DFT results

SrLi₂Pt in Cmcm, No. 63; PET-OMat-S (machine-learned potential); Hill-averaged shear modulus G_H 20.10 GPa; E_Hill 49.54 GPa; Hill-averaged Poisson ratio 0.233; polycrystalline longitudinal elastic wave velocity v_l 3.279 km s⁻¹; polycrystalline shear wave velocity 1.935 km s⁻¹; Debye temperature derived from elastic moduli 224.7 K
Nb₄Ru₄CN₃ in P1̄, No. 2; PET-MAD-S 1.6 (machine-learned potential); Hill-averaged shear modulus G_H 113.2 GPa; E_Hill 298.1 GPa; frequency of the highest optical mode at Γ in the computed cell 689.2 cm-1; energy relative to the I4mm ordering -7.028 meV atom⁻¹; Hill-averaged Poisson ratio 0.317; polycrystalline longitudinal elastic wave velocity v_l 6.654 km s⁻¹
TaPt3 in Fm-3m; EAM (force field); Hill-averaged shear modulus G_H 27.42 GPa; E_Hill 78.60 GPa; elastic tensor component C11 202.5 GPa; elastic tensor component C12 194.0 GPa; elastic tensor component C44 72.27 GPa; Hill-averaged Poisson ratio 0.433
ZrFe₂Ge in Fm3̄m, No. 225; PBEsol; Hill-averaged shear modulus G_H 105.4 GPa; E_Hill 270.8 GPa; elastic tensor component C11 365.0 GPa; elastic tensor component C12 131.9 GPa; elastic tensor component C44 98.55 GPa; Hill-averaged Poisson ratio 0.285
Cr5Mn in Cmmm; MEAM (force field); Hill-averaged shear modulus G_H 89.22 GPa; E_Hill 230.3 GPa; Hill-averaged Poisson ratio 0.291; polycrystalline longitudinal elastic wave velocity v_l 6.473 km s⁻¹; polycrystalline shear wave velocity 3.515 km s⁻¹; Debye temperature derived from elastic moduli 509.0 K
Sr2MgBr6 in C2/m; PET-MAD-S 1.6+D3(BJ) (machine-learned potential); Hill-averaged shear modulus G_H 13.78 GPa; E_Hill 35.02 GPa; Hill-averaged Poisson ratio 0.271
YAu₄Ga in Cmmm, No. 65, lattice fixed to that of YCu₄Ga; PET-OMat-S (machine-learned potential); Hill-averaged shear modulus G_H 93.07 GPa; E_Hill 258.1 GPa; Hill-averaged Poisson ratio 0.387; polycrystalline longitudinal elastic wave velocity v_l 5.433 km s⁻¹; polycrystalline shear wave velocity 2.337 km s⁻¹; Debye temperature derived from elastic moduli 316.2 K
TaCu₅ in P6̄2m, No. 189; ADP (force field) (remark: doubtful: it relaxed to a cell whose proportions differ from the given one's by over 8%); Hill-averaged shear modulus G_H 59.10 GPa; E_Hill 166.7 GPa; structural energy difference relative to the P4/mmm form 85.84 meV atom⁻¹; Hill-averaged Poisson ratio 0.410; polycrystalline longitudinal elastic wave velocity v_l 6.251 km s⁻¹; polycrystalline shear wave velocity 2.436 km s⁻¹
GeHfO₄ in Amm2, No. 38; PBEsol; Hill-averaged shear modulus G_H 12.96 GPa; E_Hill 31.78 GPa; Hill-averaged Poisson ratio 0.226; polycrystalline longitudinal elastic wave velocity v_l 3.142 km s⁻¹; polycrystalline shear wave velocity 1.869 km s⁻¹
VAu₂ in Immm, No. 71; PET-OMat-S (machine-learned potential) (remark: not the ground state; doubtful: it relaxed to a cell whose proportions differ from the given one's by over 8%); Hill-averaged shear modulus G_H 38.50 GPa; E_Hill 104.9 GPa; Hill-averaged Poisson ratio 0.362; polycrystalline longitudinal elastic wave velocity v_l 3.479 km s⁻¹; polycrystalline shear wave velocity 1.619 km s⁻¹; Debye temperature derived from elastic moduli 212.1 K
Nb₂Mo₃ in R3̄m, No. 166; MACE-MPA-0 (machine-learned potential); Hill-averaged shear modulus G_H 89.87 GPa; E_Hill 242.8 GPa; elastic tensor component C11 387.1 GPa; elastic tensor component C12 201.8 GPa; elastic tensor component C13 229.4 GPa; elastic tensor component C33 348.8 GPa
MnCo₂Al in P4₂/mmc, No. 131; PET-OMat-S (machine-learned potential); Hill-averaged shear modulus G_H 95.34 GPa; E_Hill 245.2 GPa; frequency of the highest optical mode at Γ in the computed cell 383.1 cm-1; energy relative to the Fm3̄m ordering 35.36 meV atom⁻¹; Hill-averaged Poisson ratio 0.286; polycrystalline longitudinal elastic wave velocity v_l 6.654 km s⁻¹
NiPtSe₂ in Pnnm, No. 58; MACE-MPA-0 (machine-learned potential) (remark: doubtful: it relaxed to a cell whose proportions differ from the given one's by over 8%); Hill-averaged shear modulus G_H 16.91 GPa; E_Hill 46.90 GPa; Hill-averaged Poisson ratio 0.387; polycrystalline longitudinal elastic wave velocity v_l 3.127 km s⁻¹; polycrystalline shear wave velocity 1.342 km s⁻¹; Debye temperature derived from elastic moduli 171.6 K
Cs₂Ca₂PAs in P4mm, No. 99; MACE-MPA-0 (machine-learned potential); Hill-averaged shear modulus G_H 11.44 GPa; E_Hill 29.59 GPa; elastic tensor component C11 49.43 GPa; elastic tensor component C12 11.23 GPa; elastic tensor component C13 17.82 GPa; elastic tensor component C33 27.30 GPa
Hf₂Br₅Cl in Amm2, No. 38; rVV10 (remark: doubtful: this method may have relaxed the cell to another structure than the given one); Hill-averaged shear modulus G_H 11.40 GPa; E_Hill 28.57 GPa
trizinc diarsenide in P3̄m1, No. 164; MACE-MPA-0 (machine-learned potential); Hill-averaged shear modulus G_H 10.34 GPa; E_Hill 29.49 GPa; elastic tensor component C11 91.98 GPa; elastic tensor component C12 63.55 GPa; elastic tensor component C13 43.60 GPa; elastic tensor component C33 109.8 GPa; vs experiment: Zn3As2 (phase not stated): Young's modulus 54 GPa (polycrystal, ultrasonic wave velocities)